Within r2SCAN, TiPt₆Cu₅ in Cmmm, orthorhombic is found to have a 3d-projected local density of states at the Fermi level per eV per titanium atom of 0.43, a 5d-projected local density of states at the Fermi level per eV per platinum atom of 0.32 and a 3d-projected local density of states at the Fermi level per eV per copper atom of 0.17.

ScZrAl2 in Amm2 was studied in r2SCAN, where its 3d-projected local density of states at the Fermi level per eV per scandium atom equals 1.00, its 4d-projected local density of states at the Fermi level per eV per zirconium atom equals 1.13 and its 3p-projected local density of states at the Fermi level per eV per aluminum atom equals 0.23.

Within r2SCAN, Zr₂Ta₃Ge₄ in P2₁/c, monoclinic is found to have a 4d-projected local density of states at the Fermi level per eV per zirconium atom of 0.48, a 5d-projected local density of states at the Fermi level per eV per tantalum atom of 0.50, a 4s-projected local density of states at the Fermi level per eV per germanium atom of 0.007 and a 4p-projected local density of states at the Fermi level per eV per germanium atom of 0.089.

Within r2SCAN, LiCu₂O₃ in Pmmn, orthorhombic is found to have a 3d-projected local density of states at the Fermi level per eV per copper atom of 0.42 and a 2p-projected local density of states at the Fermi level per eV per oxygen atom of 0.25.

La₄IrAg₃ in P4/mmm, tetragonal was studied in r2SCAN, where its 5d-projected local density of states at the Fermi level per eV per lanthanum atom equals 1.08, its 4f-projected local density of states at the Fermi level per eV per lanthanum atom equals 0.12, its 5d-projected local density of states at the Fermi level per eV per iridium atom equals 0.38 and its 4d-projected local density of states at the Fermi level per eV per silver atom equals 0.078.

FeNiIr₂ in I4̄m2, tetragonal was studied in r2SCAN, where its 3d-projected local density of states at the Fermi level per eV per iron atom equals 0.52, its 3d-projected local density of states at the Fermi level per eV per nickel atom equals 0.59 and its 5d-projected local density of states at the Fermi level per eV per iridium atom equals 0.85.

Ba₂AuNpS₅ in Cmc2₁, orthorhombic was studied in r2SCAN+rVV10, where its 5d-projected local density of states at the Fermi level per eV per barium atom equals 0.031, its 5d-projected local density of states at the Fermi level per eV per gold atom equals 0.36, its 6d-projected local density of states at the Fermi level per eV per neptunium atom equals 0.038, its 5f-projected local density of states at the Fermi level per eV per neptunium atom equals 0.22 and its 3p-projected local density of states at the Fermi level per eV per sulfur atom equals 0.18.

Within r2SCAN, BaLaNi2Ge4 in Amm2 is found to have a 5d-projected local density of states at the Fermi level per eV per barium atom of 0.35, a 5d-projected local density of states at the Fermi level per eV per lanthanum atom of 0.51, a 4f-projected local density of states at the Fermi level per eV per lanthanum atom of 0.081, a 3d-projected local density of states at the Fermi level per eV per nickel atom of 0.61, a 4s-projected local density of states at the Fermi level per eV per germanium atom of 0.046 and a 4p-projected local density of states at the Fermi level per eV per germanium atom of 0.31.

CaZr₄Se₈ in R3̄m, rhombohedral was studied in r2SCAN+rVV10, where its 3d-projected local density of states at the Fermi level per eV per calcium atom equals 0.14, its 4d-projected local density of states at the Fermi level per eV per zirconium atom equals 0.87 and its 4p-projected local density of states at the Fermi level per eV per selenium atom equals 0.097.

Ba2Pd6SnGe in C2/m was studied in r2SCAN, where its 5d-projected local density of states at the Fermi level per eV per barium atom equals 0.24, its 4d-projected local density of states at the Fermi level per eV per palladium atom equals 0.24, its 5s-projected local density of states at the Fermi level per eV per tin atom equals 0.039, its 5p-projected local density of states at the Fermi level per eV per tin atom equals 0.76, its 4s-projected local density of states at the Fermi level per eV per germanium atom equals 0.036 and its 4p-projected local density of states at the Fermi level per eV per germanium atom equals 0.71.

Within r2SCAN, LaNbAsO in P4/nmm, tetragonal is found to have a 5d-projected local density of states at the Fermi level per eV per lanthanum atom of 0.063, a 4f-projected local density of states at the Fermi level per eV per lanthanum atom of 0.024, a 4d-projected local density of states at the Fermi level per eV per niobium atom of 0.88, a 4s-projected local density of states at the Fermi level per eV per arsenic atom of 0.014, a 4p-projected local density of states at the Fermi level per eV per arsenic atom of 0.22 and a 2p-projected local density of states at the Fermi level per eV per oxygen atom of 0.027.

Within r2SCAN, Ag₁₅ZnIn₄ in P4/mmm, tetragonal is found to have a 4d-projected local density of states at the Fermi level per eV per silver atom of 0.044, a 3d-projected local density of states at the Fermi level per eV per zinc atom of 0.004, a 5s-projected local density of states at the Fermi level per eV per indium atom of 0.11 and a 5p-projected local density of states at the Fermi level per eV per indium atom of 0.55.